Simulation summary

1. nickel monogermanide (Pnma, no. 62), structure type MnP, b < a < c, shear plane (101), shear direction [010], all other σij = 0: r2SCAN (remark: the structure may change to another form before the highest stress) true shear stress (at 11.4% shear strain) 7.08 GPa, true shear stress (at 12.2% shear strain) 7.12 GPa, true shear stress (at 14% shear strain) 7.58 GPa, true shear stress (at 17.5% shear strain) 9.01 GPa, true shear stress (at 19.9% shear strain) 9.78 GPa, true shear stress (at 20.6% shear strain) 9.92 GPa
2. germanium (Fd-3m, no. 227), ordered As-for-Ge substitution (1 per 16 Ge sites), Ge15As (F-43m), uncharged cell, pure shear stress on (111) along [11-2], other stresses zero: RPBE true shear stress (at 1.4% shear strain) 0.37 GPa, true shear stress (at 3.5% shear strain) 0.88 GPa, true shear stress (at 7% shear strain) 1.63 GPa, true shear stress (at 10.5% shear strain) 2.32 GPa, true shear stress (at 14% shear strain) 2.93 GPa, true shear stress (at 17.5% shear strain) 3.44 GPa
3. niobium(III) nitride (Fm-3m, no. 225), fully relaxed (111)[-1-12] shear deformation: RPBE (remark: in r2SCAN the structure is unstable, or nearly so, even before it's strained) true shear stress (at 21% shear strain) 19.9 GPa, true shear stress (at 24.5% shear strain) 21.2 GPa, true shear stress (at 28% shear strain) 21.4 GPa, true shear stress (at 31.5% shear strain) 20.9 GPa
4. strontium difluoride (Fm-3m, no. 225), fluorite structure, (001)[100] shear, other stress components relaxed: PBEsol (remark: past the first instability in r2SCAN) true shear stress (at 49% shear strain) 8.97 GPa
5. AlP (F-43m), in shear on (111) along [-1-12], other stresses relaxed: PBEsol true shear stress (at 1.4% shear strain) 0.53 GPa, true shear stress (at 3.5% shear strain) 1.36 GPa, true shear stress (at 7% shear strain) 2.87 GPa, true shear stress (at 10.5% shear strain) 4.49 GPa, true shear stress (at 14% shear strain) 6.19 GPa, true shear stress (at 17.5% shear strain) 7.92 GPa
6. titanium(IV) oxide (I4_1/amd, no. 141), anatase structure, shear on the (011) plane along [100], all other stress components relaxed: r2SCAN true shear stress (at 14.9% shear strain) 8.90 GPa, true shear stress (at 15.3% shear strain) 8.73 GPa, true shear stress (at 15.8% shear strain) 4.66 GPa, true shear stress (at 17.5% shear strain) 5.70 GPa
7. titanium monoaluminide (P4/mmm, no. 123), L1_0, shear on (111) along [1-10] with the remaining stress components relaxed to zero: r2SCAN (remark: run without spin, though a magnetic state lies lower at the highest stress) true shear stress (at 21% shear strain) 8.32 GPa, true shear stress (at 22.8% shear strain) 8.22 GPa, true shear stress (at 24.5% shear strain) 7.70 GPa
8. hafnium disilicide (Cmcm, no. 63), C49 structure, axes c < a < b, in shear on (010) along [001], other stresses relaxed: RPBE true shear stress (at 1.4% shear strain) 1.37 GPa, true shear stress (at 3.5% shear strain) 3.44 GPa, true shear stress (at 7% shear strain) 6.83 GPa, true shear stress (at 10.5% shear strain) 9.94 GPa, true shear stress (at 14% shear strain) 12.3 GPa, true shear stress (at 17.5% shear strain) 13.4 GPa